DFT results

Q³ α-cristobalite SiO2(101) surface (4.9 SiOH nm⁻²), band of the symmetric C-H stretch of CH3 bonded to O (2 modes per cell) at the reacting site after the step O-Hf(OMe)3* + H2S → O-Hf(OMe)2(SH)* + MeOH (earlier: Hf(OMe)4 monomer binds at O-H and loses OMe as MeOH), in-plane cell area of 1.6 nm² by rev-vdW-DF2 (remark: the product may have lower forms) => mean bond distance of the stretching bonds 1.104 Å